Crystal, Space group, System, Functional, VBM depth below vacuum [eV]
Ga4SiO8, C2/m, "(110) surface, 8.5 Å film", HSE06, 8.5
Ga3AlPSb3, P3m1, "(11-20) surface plane, 6.3 Å film", HSE06, 5.4
KAg2SbSe4, I-42m, "(100) surface, 17.5 Å film", PBEsol, 4.6
MgCuP, P63mc, "(11-20) surface plane, 3.9 Å film", HSE06, 4.5
BeZn2SeTe2, P3m1, "(11-20) surface plane, 10.2 Å film", LDA, 5.6
BaHOBr, Pnma, "(010) surface plane, 4.3 Å film", r2SCAN, 6.7
RbScO2, -, "(110) surface slab, about 10 Å thick (on the ordered crystal's own axes), with Na for the outermost Rb", LDA, 5.1
ZnAlNO, Pca21, "(100) surface plane, 8.2 Å film", LDA, 5.8